DFT results

With DFT (r2SCAN), we obtain for GaAgSTe in I2₁2₁2₁ an electron band mass of 0.13 m_0.
With DFT (LDA), we obtain for the (10-10) surface of NiAs-type CoS in P63/mmc (11.4 Å film) (remark: doubtful: it includes the strain energy of another functional's geometry) a surface energy γ of 0.8 J/m2.
With WC, we obtain for a neutral Nb-on-Rh antisite in Nb2RhAl3 in P63/mmc (36-atom cell, from the pure elements) (remark: doubtful: it includes the strain energy of another functional's geometry) an E_f of 2.9 eV.
Calculations on Sb replacing Te (Sb_Te) in AlCuSTe in Cc (1 in 8) with DFT (LDA) (remark: doubtful: the moment doesn't fit the electron count, so bands are partly filled on this k-mesh) yield a net spin magnetic moment per cell of 0.841 Bohr magnetons and a maximum local spin moment of 0.337 Bohr magnetons.
With hybrid DFT (HSE06), we obtain for Al₈Fe₄La in C2/m a D(E) averaged from about 0.4 eV below to about 0.4 eV above E_F of 0.298 states/eV per atom, a spin polarisation near the Fermi level of -24.80 % and a maximum local spin moment of 2.849 Bohr magnetons.
Calculations on a (001)-oriented film of BiNiSe (about 9 Å thick, with In for the outermost Bi) with DFT (PBEsol) yield a D(E) averaged from about 0.2 eV below to about 0.2 eV above E_F of 0.560 states/eV per atom.
Calculations on Ga replacing Sb (Ga_Sb) (6-fold site) in Sb₄Te₃ in R3̄m (1 in 16) with PET-OMat-S (machine-learned potential) yield a substitution energy of -0.4 eV.
With rev-vdW-DF2, we obtain for an isolated sheet of Ga₂SeS in R3m (2 layers) (remark: doubtful) an ionisation energy of 5.7 eV.
With GAM, we obtain for Ir replacing Pt (Ir_Pt) in Cr3Si-type PtTi₃ (12.5% Ir) a D(E) averaged from about 0.4 eV below to about 0.4 eV above E_F of 1.320 states/eV per atom.
With hybrid DFT (HSE06), we obtain for a Mo₂W₂Ta₃(010) slab in P1̄ (6.0 Å film) (remark: doubtful: a label or description may not fit the structure that was computed) a work function Φ of 4.4 eV.
With HSE12s, we obtain for a Na₂KP(110) slab in Fm3̄m (5.1 Å film) a calculated lowest direct band-gap energy E_dir of 0.514 eV.
With MACE-MPA-0 (machine-learned potential), we obtain for Se substituting for Br in a sheet of CdMn2Br6 (1 in 24) a substitution energy of 1.0 eV.
Calculations on the (001) surface of YNbSi in I4/mmm (15.5 Å film) with DFT (PBEsol) yield a D(E) averaged from about 0.2 eV below to about 0.2 eV above E_F of 0.851 states/eV per atom.
Calculations on As substituting for Cu in CuMoO4-III in P-1 (1 in 4) with hybrid DFT (HSE06) (remark: not the ground state) yield a calculated gap between the highest occupied and lowest unoccupied levels of 0.476 eV, a net spin magnetic moment per cell of 2 Bohr magnetons and a maximum local spin moment of 0.792 Bohr magnetons.
With DFT (LDA), we obtain for a (001)-oriented film of Ga₅NiIr₆ (about 13 Å thick ({110} on the underlying cubic axes), with In for the outermost Ga) a D(E) averaged from about 0.2 eV below to about 0.2 eV above E_F of 0.646 states/eV per atom and a maximum local spin moment of 0.000 Bohr magnetons.
Calculations on a β-CdUO₄(010) slab (3.5 Å film) with HSEsol yield a calculated lowest direct band-gap energy E_dir of 3.810 eV.